Computed values

Compound, System, Method, Remark, Result
Ce-substituted rutile TiO2 (1 Ce_Ti per 8-f.u. cell), "stress-free, space group Cm", HSE06 on r2SCAN+rVV10 geometries, not checked against measurements; its symmetry isn't settled, calculated energy gap 3.6 eV
tetragonal (P42/nmc) Hf0.5Zr0.5O2 with Sc on 3.12% of the cation sites and Ta on 3.12% of the cation sites, "stress-free, one quasi-random Hf15Zr15ScTaO64 cell", PBEsol, not checked against measurements, calculated energy gap (counting any defect levels) 4.0 eV
Lu-substituted wurtzite Al0.67Sc0.33N (12.5% cation-site substitution), "cell and ions relaxed to zero stress, single Al26Sc16Lu6N48 SQS cell", HSE06 on r2SCAN+rVV10 geometries, this method missed its lab check, calculated energy gap (counting any defect levels) 4.3 eV
tetragonal P42/nmc phase of ZrO2 with 1.56% of the O sublattice left vacant without charge compensation, "constrained to polar-phase (111) (ε_biaxial = 0%), own most stable orientation, Zr32O63 per cell", LDA, not checked against measurements, calculated energy gap (counting any defect levels) 1.0 eV
"tetragonal (P42/nmc) ZrO2 co-doped with Al on 3.12% and Sc on 3.12% of the cation sites, with compensating vacancies on 1.56% of the O sites", "cell and ions relaxed to zero stress, single Zr30AlScO63 SQS cell", r2SCAN, not checked against measurements, calculated energy gap (counting any defect levels) 4.5 eV
"Mg and Ti co-doped wurtzite GaN (4.17% and 4.17% of cation sites, respectively)", "unstressed, one Ga44Mg2Ti2N48 SQS, +P to −P along the lowest unconstrained path located, 48 f.u. switched", HSE06 on r2SCAN+rVV10 geometries, -, calculated energy gap (at the transition state) 3.2 eV
Be-doped wurtzite Al0.75Sc0.25N with 12.5% cation substitution and compensating N vacancies on 4.17% of N sites, "cell and ions relaxed to zero stress, single Al30Sc12Be6N46 SQS cell", LDA, the same calculation in HSE06 missed its lab check, calculated energy gap (counting any defect levels) 2.2 eV
polar orthorhombic (Pca21) HfO2 with Sn on 3.12% of the cation sites and uncompensated vacancies on 1.56% of the O sites, "stress-free, one quasi-random Hf31SnO63 cell, lowest unconstrained path found for polarization reversal in 32 formula units", HSE06 on r2SCAN+rVV10 geometries, the saddle is unconfirmed, calculated energy gap (at the transition state) 3.9 eV